Calculated properties

MACE-MPA-0 (machine-learned potential) gives TiNb2Mo3 (No. 35) (+3.6% equibiaxial strain in (100), other strain components zero) an E_strained − E_unstrained of 57.73 meV atom⁻¹ and a mean in-plane stress σ∥ (positive = tensile) of 14.16 GPa.
PET-MAD-S 1.6 (machine-learned potential) gives Si (Ia-3) (+1.2% uniaxial strain along [111]) an E_strained − E_unstrained of 1.384 meV atom⁻¹ and a uniaxial stress (tension positive) of 1.936 GPa.
PBEsol gives In2Ga2BAs5 (No. 119) (under uniaxial strain of +1.5% in the [110] direction) an E_strained − E_unstrained of 1.041 meV atom⁻¹ and a uniaxial stress (tension positive) of 1.001 GPa.
PET-OMat-S (machine-learned potential) predicts that In2Ga2AlAs5 (No. 119) (under biaxial strain of +0.8% in the (001) plane) has an E_strained − E_unstrained of 0.877 meV atom⁻¹ and a mean in-plane stress σ∥ (positive = tensile) of 0.670 GPa.
r2SCAN+D3(BJ) predicts that Sn2TiS2Se4 (No. 164) (under biaxial strain of +3% in the (0001) plane) has an E_strained − E_unstrained of 18.34 meV atom⁻¹ and a mean in-plane stress σ∥ (positive = tensile) of 3.893 GPa.
optB86b-vdW gives Al3BP3As (Pmm2) (-1.5% biaxial strain in the (001) plane) an E_strained − E_unstrained of 4.107 meV atom⁻¹ and a mean in-plane stress σ∥ (positive = tensile) of -2.367 GPa.
r2SCAN gives Cs2Sn2Cl5I (Amm2) (+2% biaxial strain in the (001) plane) an E_strained − E_unstrained of 4.412 meV atom⁻¹ and a mean in-plane stress σ∥ (positive = tensile) of 0.891 GPa.
MACE-MPA-0 (machine-learned potential) predicts that MgCN2 (No. 166) (under biaxial strain of +1% in the (0001) plane) has an E_strained − E_unstrained of 1.565 meV atom⁻¹ and a mean in-plane stress σ∥ (positive = tensile) of 2.138 GPa.
r2SCAN gives MgZn2S2Te (Imm2) (-2.4% uniaxial strain along [100], other dimensions held) an E_strained − E_unstrained of 4.687 meV atom⁻¹ and a uniaxial stress (tension positive) of -2.645 GPa.
PET-OMat-S (machine-learned potential) predicts that MoRu4Co (R3) (+1.6% biaxial strain in the (0001) plane) has an E_strained − E_unstrained of 10.45 meV atom⁻¹ and a mean in-plane stress σ∥ (positive = tensile) of 7.259 GPa.
PBEsol gives Mg2HfZrN4 (P2/m) (+3.6% biaxial strain in the (010) plane, other dimensions held) an E_strained − E_unstrained of 38.51 meV atom⁻¹ and a mean in-plane stress σ∥ (positive = tensile) of 14.37 GPa.
r2SCAN+D3(BJ)-ATM predicts that CsClF6 (No. 148) (under biaxial strain of -1.6% in the (0001) plane) has an E_strained − E_unstrained of 1.184 meV atom⁻¹ and a mean in-plane stress σ∥ (positive = tensile) of -0.749 GPa.